Calculated properties

A Mo atom (bonded to 2 O and 2 Cl, and to 2 C of the surface) of intact adsorbed MoO2Cl2 on bare diamond(100), with symmetric dimers (2×1) (coverage 0.99 per nm²) was studied in r2SCAN+rVV10 (remark: partly dissociated, with a bond stretched by over 18%), where its shortest bond length Mo-O equals 1.66 Å, its longest bond length Mo-O equals 1.97 Å, its shortest bond length Mo-Cl equals 2.34 Å, its longest bond length Mo-Cl equals 2.82 Å, its shortest bond length Mo-C (to the surface) equals 2.08 Å and its longest bond length Mo-C (to the surface) equals 2.22 Å.